Computed values

Task: estimate the DFT-r2SCAN result for Ta₂NbCo₂Cu [I4/mmm, No. 139].
Answer: near-Fermi-level density of states (DOS, window half-width ≈ 0.4 eV) 0.958 states/eV per atom and energy of mixing ΔE_mix (reference states: Ta₃Co₂Cu and Nb₃Co₂Cu, both in space group P4/mmm) -5.844 meV/atom